First-principles data

Crystal; Space group; Theory; Result
K2Co(H2P2O7)2·2H2O; P-1; r²SCAN+U; magnetic moment per atom 0.10 μ_B/atom
monoclinic RbNpCl5; C2/c, monoclinic; r²SCAN+rVV10; "distance between the nearest neptunium and chlorine atoms 2.54 Å; distance between the nearest rubidium and chlorine atoms 3.25 Å"